B2GP-PLYP-D3(BJ)//ωB97X-D3(BJ) gives electron-impact cracking of MoOF gas to MoF⁺ + O + 2e⁻ (remark: not checked against measurements) a thermochemical threshold energy at 0 K of 14.57 eV.

PBE0-D3(BJ)//ωB97X-D3(BJ) gives the gas-phase dissociative electron attachment e⁻ + InMe2(vinyl) → InMe2 + C2H3⁻ (remark: not checked against measurements) a thermochemical threshold energy at 0 K of 2.42 eV.

B2GP-PLYP-D3(BJ)//ωB97X-D3(BJ) predicts that CH2F⁺ formation from an isolated CH2FCH2F molecule (e⁻ + CH2FCH2F → CH2F + CH2F⁺ + 2e⁻) (parent molecule: 1,2-difluoroethane) (remark: this method's mean absolute error is over its lab check's limit) has a thermochemical threshold energy at 0 K of 12.84 eV.

B2GP-PLYP-D3(BJ)//ωB97X-D3(BJ) gives gas-phase dissociative attachment (e + ZnF(NH2) → NH2⁻ + ZnF) (remark: not checked against measurements) a thermochemical threshold energy at 0 K of 2.83 eV.